{"compound": "gas-phase reaction Ru(PhEt)(cod) → Ru(cod) + PhEt", "system": "PhEt: ethylbenzene, cod: 1,5-cyclooctadiene", "method": "a collision-limit estimate on r2SCAN-D4//PBE0-D3(BJ)", "remark": "not checked against measurements", "log₁₀ of the upper-bound high-pressure-limit rate coefficient in s⁻¹ at 200 °C": -7.0, "log₁₀ of the upper-bound high-pressure-limit rate coefficient in s⁻¹ at 300 °C": -2.2, "log₁₀ of the upper-bound high-pressure-limit rate coefficient in s⁻¹ at 400 °C": 1.1}
{"compound": "amorphous mixed oxide of indium, gallium and zinc in the atomic proportions 2:1:3", "system": "In atom (neighbours O at 2.14, 2.19, 2.21 and 2.27 Å; H at 1.84 Å; nearest metal Ga at 3.13 Å; 1.84 Å from the defect) at an O vacancy holding one H (charge +1; as H on metal; the missing O was bonded to 2 In, 1 Ga and 1 Zn; nearest metals In at 2.1 Å, In at 2.3 Å, Ga at 2.3 Å, Zn at 3.0 Å and Zn at 3.4 Å)", "method": "HSE06 ΔSCF on r2SCAN geometries", "remark": "not checked against measurements; a learned potential made the glass; without the cell's charged background, about 0.2 eV higher per unit of positive charge", "In 3d core-level binding energy shift relative to the In average in the defect-free film [eV]": 0.25}
{"compound": "oxygen vacancy (V_O) in low-density amorphous InGaZnO₄ (ρ = 5.53 g/cm³)", "system": "O site with 3 In + 1 Ga neighbours, averaged over 3 sites", "method": "HSE06", "remark": "a learned potential made the glass; not checked against measurements; the RPA puts such levels lower in energy; some of its traps are shallow in r2SCAN, and may ionise in a larger cell", "(0/+2) charge transition level below the CBM [eV]": 0.30, "energy of the conduction band minimum relative to the (+2/0) transition level, after any downhill hop at each charge [eV]": 0.13, "+2/0 transition level below the conduction band, with both charges kept at one site [eV]": 0.30}
{"compound": "single In-for-Al substitution in the terminating Al plane of Al₃Ta(110)", "method": "RPBE on rescaled rev-vdW-DF2 geometries", "remark": "the same calculation in rev-vdW-DF2 missed its lab check on pure metals", "ΔE for host + InH₃(g) → host with In in place of one Al + 3/2 H₂(g) + Al(s) [eV]": -1.55, "segregation energy ΔE_seg referenced to a like site 5.3 Å beneath the surface (negative values favour this site) [eV]": -1.03}
{"compound": "fluorine substituting for oxygen in amorphous Ga₂O₃", "system": "site: O, original coordination: 3 Ga (1.84, 1.84, 1.91 Å), Fermi level: CBM, reference states: ½F₂ and ½O₂", "method": "r²SCAN", "remark": "a learned potential made the glass; not checked against measurements; one site in one model; may include the glass's own relaxation; the ion has left its site, so it's more like an interstitial near a neutral vacancy", "E_f (q = -1) [eV]": 0.63}
{"compound": "SrTiO₃ (perovskite, 4 f.u. cell, 1 La in place of Sr, 1 Al in place of Ti)", "system": "lowest arrangement found, (001) film clamped to the lattice of LaNiO3, space group P2, pseudocubic axes a ≤ b", "method": "PBEsol on r2SCAN+rVV10 geometries", "remark": "not checked against measurements; for one orientation of the dopants", "a-axis Born effective charge averaged over the Sr atoms [e]": 2.58, "mean Born charge of strontium in the b direction [e]": 2.51, "average Born effective charge of Sr along the c axis [e]": 2.67, "a-axis Born effective charge averaged over the La atoms [e]": 4.09, "mean Born charge of lanthanum in the b direction [e]": 4.39, "average Born effective charge of La along the c axis [e]": 4.37}
{"compound": "single W adatom on Rh(1 ML, pseudomorphic)/Ru(0001)", "method": "transition-state theory on PBEsol with r2SCAN+rVV10's prefactor", "remark": "not checked against measurements; the added element's arrangement is assumed", "jump rate per path along the easiest diffusion direction at 25 °C [s⁻¹]": 680, "jump rate per path along the easiest diffusion direction at 100 °C [s⁻¹]": 59000, "jump rate per path along the easiest diffusion direction at 250 °C [s⁻¹]": 9.4e+06, "jump rate per path along the easiest diffusion direction at 400 °C [s⁻¹]": 1.6e+08}
{"compound": "amorphous SiO2 with 4.1 OH per nm²", "system": "NH3 adsorbed on a full inhibitor layer of (dimethylamino)trimethylsilane (bound by SiMe3(NMe2) + H* → SiC3H9* + C2H7N; 2.8 per nm²), 1.45 nm² cell, gas at 10 Pa", "method": "transition-state theory on ωB97M-V//r2SCAN+rVV10", "remark": "r2SCAN+rVV10 missed its lab check on layers' densities and losses; one patch of a glass that a learned potential made; the slab has a lower form", "log10(θ) at adsorption-desorption equilibrium for the intact molecule, 250 °C, reactions ignored": -7.8}
{"compound": "amorphous mixed oxide of indium, gallium and zinc in the atomic proportions 2:1:1", "system": "O atom (bonded to 2 In and 2 Zn at 2.04 to 2.21 Å), no defects, quench #6", "method": "r2SCAN with semicore states", "remark": "such values missed their lab check; a learned potential made the glass; the sign means little, as η is near 1", "¹⁷O QCC (C_Q) [MHz]": 1.18}
{"compound": "unmodified HfO₂(001) in the monoclinic phase", "system": "ordered monolayer of the thiol C4H10S (R-SH → RS* + H*, R = butyl, H* on a surface anion), 2.53 × 10¹⁴ molecules/cm², 2 per cell", "method": "rev-vdW-DF2", "remark": "this kind of calculation missed its lab check; such changes were mostly too negative", "vacuum level shift ΔE_vac on coating, excluding band bending [eV]": -1.04}
{"compound": "bromellite (beryllium monoxide)", "system": "vanadium dopant on a beryllium site", "method": "r2SCAN with HSE06 band edges", "remark": "this method missed its lab check on levels", "ZPL position for hole capture by a center of charge 0 [eV]": 5.40, "relaxation energy for hole capture in charge state 0 [eV]": 1.20, "mean phonon energy Eph for capture of a hole by the 0 charge state [meV]": 102, "Huang–Rhys factor S (lower bound, hole capture, q = 0)": 11.7, "classical hole capture barrier (q = 0) [eV]": 3.71, "emission linewidth at 300 K for hole capture by the 0 charge state [eV]": 0.84}
{"compound": "gaseous MeN=CH2", "system": "name: N-methylmethanimine", "method": "binary-encounter-Bethe (BEB) theory on Hartree-Fock orbitals with an ωB97M-V threshold", "remark": "not checked against measurements", "electron-impact total ionization cross section (TICS) at 70 eV [Å²]": 7.20, "electron-impact total ionization cross section (TICS) at 100 eV [Å²]": 7.09, "electron-impact total ionization cross section (TICS) at 200 eV [Å²]": 5.69, "electron-impact total ionization cross section (TICS) at 500 eV [Å²]": 3.36, "electron-impact total ionization cross section (TICS) at 1000 eV [Å²]": 2.05}
{"compound": "La-doped wurtzite Zn₀.₆₇Mg₀.₃₃O with La on 12.5% of cation sites and charge-compensating vacancies on 6.25% of cation sites", "system": "fully relaxed, single Zn₂₃Mg₁₆La₆O₄₈ SQS", "method": "r2SCAN+rVV10", "remark": "the same calculation in HSE06 missed its lab check", "calculated band-gap energy (counting any defect levels) [eV]": 2.13}
{"compound": "hafnium zirconate", "space_group": "Pc, no. 7", "system": "point defect Fe(Hf), ordered alloy, ground-state structure in each charge state", "method": "r²SCAN", "remark": "the supercell may bias an open shell's anisotropy; not checked against measurements", "minimum principal component of the elastic dipole tensor, charge state -2, Fermi level at the valence band maximum (positive for expansion) [eV]": 0.0, "intermediate principal value of the elastic dipole tensor (positive = expansive) for charge state -2, Fermi level at the VBM [eV]": 6.9, "maximum eigenvalue of the elastic dipole tensor Pij for q = -2 and EF = E_VBM (positive = expansive) [eV]": 7.3}
{"compound": "the gas-phase dissociation Sn(hmds)2⁻ → Sn(hmds)⁻ + hmds", "system": "hmds: bis(trimethylsilyl)amido", "method": "ωB97M-V//ωB97X-D3(BJ)", "remark": "not checked against measurements", "dissociation energy at 0 K [eV]": 3.51}
{"compound": "Cu₂O(100) with a bridging OH density of 5.6 nm⁻², as a model of the native oxide on Cu", "system": "tetrakis(dimethylamido)hafnium adsorbed on a full inhibitor layer of aniline (bound by aniline + OH* → C6H6N* + H2O; 4.2 per nm²), 1.43 nm² supercell, gas pressure 10 Pa", "method": "transition-state theory on optB88-vdW//r2SCAN+rVV10", "remark": "not checked against measurements; with estimated vibrations", "log10(θ) at adsorption-desorption equilibrium for the intact molecule, 250 °C, reactions ignored": -7.2}
{"compound": "cation-codoped polar orthorhombic ZrO₂ containing La (6.25% of cation sites) and Ta (6.25% of cation sites)", "system": "(001) thin film under 0% epitaxial strain, equal biaxial, one Zr₂₈La₂Ta₂O₆₄ SQS supercell, single-domain, Cartesian 1 along the longest lattice vector of the polar cell, 3 along +P with fluorite as the zero of polarization", "method": "r2SCAN+rVV10", "piezoelectric tensor component e33 at fixed internal coordinates [C m⁻²]": 0.65, "ionic contribution to the piezoelectric coefficient e33 [C m⁻²]": -2.54, "elastic stiffness coefficient C33, clamped-ion contribution [GPa]": 418}
{"compound": "amorphous-phase In₂O₃", "system": "H atom (neighbours In at 1.84 Å (which has 6 O), In at 2.02 Å (6 O), In at 2.18 Å (5 O); nearest O at 2.36 and 2.38 Å) at interstitial H (charge -1; as H on metal; nearest metals In at 1.8 Å, In at 2.0 Å, In at 2.2 Å, In at 3.0 Å and In at 3.4 Å)", "method": "LAK on r2SCAN geometries", "remark": "such values missed their lab check, which had only other elements; a learned potential made the glass; usually not the lowest form at this charge; includes a lasting rearrangement of the glass", "C_Q(²H) [MHz]": 0.048, "quadrupolar asymmetry": 0.82}
{"compound": "an isolated pair of neutral Al and Ba atoms", "system": "lowest electronic state found, relative to the separate atoms", "method": "scalar-relativistic MP2", "remark": "not checked against measurements", "pair potential V(r) at r = 0.25 Å [eV]": 7661.3, "pair potential V(r) at r = 0.3 Å [eV]": 5107.4, "pair potential V(r) at r = 0.35 Å [eV]": 3509.3, "pair potential V(r) at r = 0.4 Å [eV]": 2464.4, "pair potential V(r) at r = 0.5 Å [eV]": 1332.9, "pair potential V(r) at r = 0.6 Å [eV]": 794.9}
{"compound": "hydroxylated α-Al₂O₃(0001) slab carrying 15.3 bridging OH groups per square nanometer of surface", "system": "Br atom (bonded to 3 F, and to O of the surface) of intact adsorbed BrF3, θ = 0.73 nm⁻²", "method": "r2SCAN ΔSCF on r2SCAN+rVV10 geometries", "remark": "its lab check passed, but had no case like this; less sure, as electrons probably drifted into a level that the hole pulls down", "Br 3d5/2 core-level binding energy (CLBE, from the surface's pre-adsorption vacuum level, aligned to one measured peak) [eV]": 78.10}
{"compound": "the gas-phase dissociation MoBr(CO)3⁻ → MoBr(CO)2⁻ + CO", "method": "ωB97M-V//ωB97X-D3(BJ)", "remark": "not checked against measurements", "dissociation energy at 0 K [eV]": 2.61}
{"compound": "N_O defect in a-In-Ga-Zn-O with a cation ratio of In:Ga:Zn = 3:1:2", "system": "O site, defect-free cell: d(O–Ga) = 1.85 Å, d(O–Zn) = 2.02, 2.05 Å, d(O–In) = 2.11 Å", "method": "DD-PBE0", "remark": "a learned potential made the glass; not checked against measurements, and a related check on crystals missed; a single hole may be bound too weakly; one site in one model; includes a lasting rearrangement of the glass", "(0/+1) charge transition level below the CBM [eV]": 0.48, "(0/+1) charge transition level above the VBM [eV]": 2.46}
{"compound": "first transition state of Si-N bond breaking in the wet etching of SiBN by aqueous HF₂⁻ (cluster model Si(NH₂)₃-NHBH₂)", "system": "3 further explicit waters, etchant at 1 mol/L, associative path; at this point: Si-F forms", "method": "B3LYP-D4/C-PCM", "Si-N bond distance (bond to the leaving group) [Å]": 1.760, "abs(ν_imag) [cm-1]": 126, "r(Si–F, forming) [Å]": 2.463, "entering group–reaction centre–leaving group angle [°]": 175}
{"compound": "reaction RhCp(CO)2* + O* → RhCp(CO)* + CO2* on Rh(111) precovered with 10.2 O per nm²", "system": "slab cell with a surface area of 1.57 nm²", "method": "rev-vdW-DF2", "remark": "this method missed its lab check on clean surfaces' barriers; the clean surface's cell may differ in width", "transition-state destabilization relative to the clean surface, both energies referenced to the gas (positive = less stable) [eV]": 1.65}